Calculations on a neutral vacant Si site (site 2 of 3) in Ti3NbSi3Ge [Pm] (32-atom cell, from the pure elements) with SG4 (remark: doubtful: it includes the strain energy of another functional's geometry) yield an E_form of 2.58 eV.